crystal, symmetry, theory, reflectance at a wavelength of 450 nm [%], reflectance at a wavelength of 550 nm [%], reflectance at a wavelength of 633 nm [%], reflectance at a wavelength of 650 nm [%]
Ag7S2F2, C2/m, r²SCAN, 30, 28, 23, 23
Mg3Pd12Te, P4/mmm, r²SCAN, 60, 61, 59, 59
YIrB, "P-6m2, no. 187", r²SCAN, 40, 44, 39, 40
FePdP6, "C2/m, no. 12", r²SCAN, 49, 48, 48, 48
NaHg5, "Cmmm, no. 65", r²SCAN, 65, 53, 50, 50
CuV2Se4, "Fd-3m, no. 227", r²SCAN, 32, 29, 27, 27
YbGa2Se4, "Cccm, no. 66", r2SCAN+rVV10, 26, 24, 23, 23
BiOTeSe2, "P4/nmm, no. 129", r²SCAN, 48, 50, 53, 55
Nb2Si, "P-62m, no. 189", r²SCAN, 49, 61, 57, 57
RaHg4, "I4/mmm, no. 139", r²SCAN, 55, 62, 64, 63
Co2Sc3B2N3, I4/mmm, r²SCAN, 37, 40, 36, 37
BaIr2Ge2, Fddd, r²SCAN, 38, 40, 36, 36